First-principles data

r2SCAN run on CsGeH3 (Pnma) finished: shortest Ge–H bond length = 1.60 Å, shortest Cs–H bond length = 3.12 Å
r2SCAN+U run on NaFeP₂O₈ (#2) finished: smallest oxygen–oxygen separation d_min = 1.49 Å, shortest P–O bond length = 1.50 Å, shortest Fe–O bond length = 1.96 Å, shortest Na–O bond length = 2.36 Å
r2SCAN run on rhombohedral La₂Co₇ finished: smallest cobalt–cobalt separation d_min = 2.34 Å, shortest La–Co bond length = 2.98 Å
r2SCAN run on Ni₃Pt (#62) finished: shortest Ni–Pt bond length = 2.50 Å, smallest nickel–nickel separation d_min = 2.53 Å
r2SCAN run on Ru6Al5Si (Cmmm) finished: shortest Ru–Si bond length = 2.52 Å, shortest Ru–Al bond length = 2.54 Å
r2SCAN run on TaV₂Ga (#123) finished: shortest V–Ga bond length = 2.70 Å, shortest Ta–V bond length = 2.72 Å
r2SCAN run on Y₄RhCu₂Zn (#166) finished: shortest Y–Rh bond length = 2.91 Å, shortest Y–Cu bond length = 2.95 Å, shortest Y–Zn bond length = 3.04 Å
r2SCAN run on ScPd6Sn (P4/mmm) finished: smallest palladium–palladium separation d_min = 2.80 Å, shortest Pd–Sn bond length = 2.81 Å, shortest Sc–Pd bond length = 2.81 Å
r2SCAN run on Ni₅ZnP (#123) finished: shortest Ni–P bond length = 2.21 Å, shortest Ni–Zn bond length = 2.52 Å
r2SCAN run on Ni₉PtGe₂ (#123) finished: shortest Ni–Ge bond length = 2.49 Å, smallest nickel–nickel separation d_min = 2.49 Å, shortest Ni–Pt bond length = 2.53 Å
r2SCAN run on Zn₃MnSe₄ (#215) finished: shortest Zn–Se bond length = 2.46 Å, shortest Mn–Se bond length = 2.52 Å
r2SCAN run on SrMg₂AuGe (#107) finished: shortest Au–Ge bond length = 2.61 Å, shortest Mg–Ge bond length = 2.75 Å, shortest Sr–Ge bond length = 3.38 Å
r2SCAN run on Sc₂SnC MAX phase finished: shortest Sc–C bond length = 2.29 Å, shortest Sc–Sn bond length = 3.16 Å
r2SCAN run on IrPdZnIn (#216) finished: shortest Ir–In bond length = 2.72 Å, shortest Pd–Zn bond length = 2.72 Å
r2SCAN run on Y₂MgAg (#225) finished: shortest Y–Ag bond length = 3.22 Å, shortest Y–Mg bond length = 3.22 Å
r2SCAN+rVV10 run on C15H16ClCuN3O2 (P-1) finished: shortest H–O bond length = 0.99 Å, shortest H–C bond length = 1.08 Å, shortest C–O bond length = 1.28 Å, shortest N–C bond length = 1.30 Å, smallest carbon–carbon separation d_min = 1.39 Å, shortest N–Cu bond length = 1.93 Å
r2SCAN run on NaRuO₂F₂ (#14) finished: shortest Ru–O bond length = 1.86 Å, shortest Ru–F bond length = 1.97 Å, shortest Na–F bond length = 2.17 Å
r2SCAN run on MgNi₅Sb (#123) finished: shortest Ni–Sb bond length = 2.53 Å, shortest Mg–Ni bond length = 2.54 Å, smallest nickel–nickel separation d_min = 2.54 Å
r2SCAN run on ScVC2 (P63/mmc) finished: smallest carbon–carbon separation d_min = 1.59 Å, shortest V–C bond length = 2.05 Å, shortest Sc–C bond length = 2.40 Å
r2SCAN run on Zr3Co2Zn (P4/mmm) finished: shortest Zr–Co bond length = 2.78 Å, shortest Zr–Zn bond length = 2.87 Å
r2SCAN run on Pd9Al2Bi (P4/mmm) finished: shortest Pd–Al bond length = 2.70 Å, smallest palladium–palladium separation d_min = 2.71 Å, shortest Pd–Bi bond length = 2.81 Å
r2SCAN run on Mo2Fe3Ge (R-3m) finished: smallest iron–iron separation d_min = 2.38 Å, shortest Fe–Ge bond length = 2.44 Å, shortest Mo–Ge bond length = 2.80 Å
r2SCAN run on SrMgCu₂ (#59) finished: shortest Mg–Cu bond length = 2.61 Å, shortest Sr–Cu bond length = 3.06 Å
r2SCAN run on Ni₂Pd₆Ag (#187) finished: shortest Ni–Pd bond length = 2.55 Å, smallest palladium–palladium separation d_min = 2.65 Å, smallest silver–silver separation d_min = 2.75 Å